Simulation summary

crystal & space group & system & theory & remark & substitutional energy [eV] \\
\hline
InGa4Al3Sb8 & R3m & Pb substituting for Ga (site 4 of 4), 1 in 16 & r2SCAN meta-GGA & - & 1.25 \\
Ca$_{3}$AsClBr$_{2}$ & No. 123 & Se incorporated on the As sublattice, sublattice concentration 1/4 & HSE06 hybrid DFT & doubtful: it includes the strain energy of another functional's geometry & -0.02 \\
Ga$_{8}$N$_{5}$P$_{3}$ & No. 156 & Se incorporated on the N sublattice (site 1 of 5), sublattice concentration 1/15 & PET-OMat-S (machine-learned potential) & - & 0.10 \\
stannite Cu2ZnGeS4 & I-42m & Sn substituting for Cu, 1 in 10 & PET-OMat-S+D3(BJ) (machine-learned potential) & - & 1.86 \\
MgCd$_{2}$HgS$_{4}$ & No. 121 & Ag incorporated on the Mg sublattice, sublattice concentration 1/4 & PET-OMat-S+D3(BJ) (machine-learned potential) & - & 3.36 \\
Cu3SbS4 & Pmn21 & Mg substituting for Cu (site 1 of 2), 1 in 12 & DFT (PBEsol) & - & -1.66 \\
FeAl3Si2 & I4cm & Mn substituting for Fe, 1 in 4 & DFT-LDA & - & 0.32 \\
Heusler MnCo2Si & Fm-3m & Ti substituting for Co, 1 in 16 & DFT (PBEsol) & doubtful & 0.72 \\
VRh$_{6}$Al & No. 123 & Cu incorporated on the Rh sublattice (site 2 of 2), sublattice concentration 1/24 & DFT (PBEsol) & - & 0.45 \\
As$_{2}$Te$_{3}$ (arsenic telluride) & No. 2 & Br incorporated on the Te sublattice (6-fold site), sublattice concentration 1/21 & MACE-MPA-0+D3(BJ) (machine-learned potential) & - & -0.61 \\
Ag3Cu3P2S8 & P1 & Hg substituting for Cu (site 2 of 3), 1 in 6 & r2SCAN meta-GGA & - & 1.75 \\
chalcopyrite AgAlS2 & I-42d & Rh substituting for Al, 1 in 8 & OFR2 & doubtful: it includes the strain energy of another functional's geometry & 3.84 \\
RuBi$_{2}$O$_{6}$ & No. 12 & Se incorporated on the Bi sublattice (8-fold site), sublattice concentration 1/8 & DFT (PBEsol) & - & 2.16 \\
In$_{7}$As$_{2}$Sb$_{5}$ & No. 1 & Cd incorporated on the In sublattice (site 1 of 7), sublattice concentration 1/14 & HSE06 hybrid DFT & - & 0.76 \\
infinite-layer CaCuO$_{2}$ & - & Ni incorporated on the Cu sublattice, sublattice concentration 1/8 & r2SCAN meta-GGA & doubtful: the cells may be in different spin or electronic states, so their differences needn't come from the stated change & -0.48 \\
Hf$_{2}$Sn$_{2}$S$_{7}$Se & No. 156 & Pb incorporated on the Sn sublattice (next to 6 S), sublattice concentration 1/6 & HSE06+D3(BJ) & doubtful: it includes the strain energy of another functional's geometry & 1.60 \\
WMoSSe3 & Pmm2 & Sb substituting for S, 1 in 8 & r²SCAN+D3(BJ) & - & 2.62 \\
BaSr$_{2}$AlO$_{4}$F & No. 140 & Cd incorporated on the Sr sublattice, sublattice concentration 1/8 & HSE06 hybrid DFT & - & 4.41 \\
La2Pd3ZnSn4 & C222 & Al substituting for Sn (site 1 of 3), 1 in 12 & r2SCAN meta-GGA & - & -0.34 \\
Ca$_{9}$Sn$_{3}$O$_{2}$ & No. 164 & Mg incorporated on the Ca sublattice (14-fold site), sublattice concentration 1/18 & r2SCAN meta-GGA & - & 1.31 \\
Mg6Rh2Pt & P-3m1 & Cu substituting for Rh, 1 in 8 & DFT (PBEsol) & - & 1.17 \\
SrAl$_{2}$Te$_{4}$ & No. 125 & Pb incorporated on the Al sublattice (site 2 of 2), sublattice concentration 1/8 & LAK & doubtful: it includes the strain energy of another functional's geometry & 1.38 \\
Ca$_{5}$Al$_{4}$ & No. 12 & Si incorporated on the Al sublattice (next to 1 Al), sublattice concentration 1/16 & SG4 & doubtful: it includes the strain energy of another functional's geometry & -0.88 \\
Mo3RbS3 & P6_3/m, No. 176 & K replacing Rb, 1/4 substitution & WC & doubtful: it includes the strain energy of another functional's geometry & 0.14 \\